Calculated properties

TaRuAu (space group I4mm) by HSE06 hybrid DFT → calculated E$_{g}$^dir 0.806 eV, harmonic average of the effective mass of holes over crystal directions 0.191 m_0
BaCu$_{4}$P$_{2}$ (barium copper phosphide) (space group C2/m) by HSE06 hybrid DFT → DOS within ~0.2 eV of E$_{F}$ 0.287 states/eV per atom
Mg2VI6 (space group P-1), Br substituting for I (next to 3 Mg), 1 in 24 by HSE06+D3(BJ) → energy of substitution -0.42 eV
ordered Mg$_{0.4}$Zn$_{0.6}$S$_{0.8}$Se$_{0.2}$ (space group I$\bar{4}$m2), S-site Cl (ClS) (next to 4 Zn), 1-in-12 replacement by r2SCAN+D3(BJ)-ATM → energy of substitution 2.08 eV
La$_{2}$PdCu$_{3}$Ge$_{4}$ (lanthanum palladium copper germanide) (space group P$\bar{4}$m2), neutral missing Cu atom (VCu) (5-fold site), 30-atom supercell by r2SCAN meta-GGA → DOS within ~0.4 eV of E$_{F}$ 0.439 states/eV per atom
RhPd3Ge4 (space group Pm), neutral Rh-on-Ge antisite (site 1 of 4), 32-atom cell by r2SCAN meta-GGA → average nearest-neighbor outward relaxation at the defect site 0.123 Å, largest host-atom relaxation distance 0.292 Å
B19 VPt (space group Pmma), (001) surface, 19.0 Å film by MEAM (force field) → surface energy σ 2.36 J m-2
pyrite-type zinc peroxide, Zn-site Cd (CdZn), 1-in-16 replacement by rev-vdW-DF2 (remark: doubtful: it includes the strain energy of another functional's geometry) → energy of substitution 0.99 eV
Sn$_{4}$BiTe$_{5}$ (tin bismuth telluride) (space group R$\bar{3}$m), neutral missing Sn atom (VSn) (site 1 of 2), 30 atoms per supercell, pure elements as reference by r2SCAN meta-GGA → formation enthalpy -0.95 eV
Y$_{3}$Fe$_{2}$B$_{2}$N$_{3}$ (space group I4/mmm) by DFT-LDA (remark: doubtful: it includes the strain energy of another functional's geometry) → ΔE$_{f}$ -1.59 eV atom⁻¹
Ti2GaN (space group P63/mmc), Sn substituting for Ti, 1 in 16 by r2SCAN+SOC → energy of substitution 4.67 eV
YNiGe$_{2}$ (yttrium nickel germanide) (space group Cmcm), (001)-oriented surface, film 4.1 angstroms in thickness by MACE-MPA-0 (machine-learned potential) → surface energy σ 1.01 J m-2
α-ZrSi (space group Pnma), (110) surface, 9.9 Å film by SG4 → electron work function 3.88 eV
Mn2PtNi9 (space group Cmmm) by HSE12 → DOS within ~0.4 eV of E$_{F}$ 0.217 states/eV per atom, spin polarization near the Fermi level -31.11 %, maximum site-projected spin moment 3.971 μ_B
Cd$_{4}$HgZnS$_{6}$ (cadmium mercury zinc sulfide) (space group P3m1), neutral Hg on the S site (HgS) (site 5 of 6), 36 atoms per supercell, pure elements as reference by HSE06 hybrid DFT (remark: doubtful: it includes the strain energy of another functional's geometry) → formation enthalpy 4.23 eV
Pt$_{2}$Ni$_{2}$Cu$_{5}$Al intermetallic (space group C2), (100)-oriented surface, film 8.4 angstroms in thickness by HSE06 hybrid DFT → DOS within ~0.2 eV of E$_{F}$ 0.335 states/eV per atom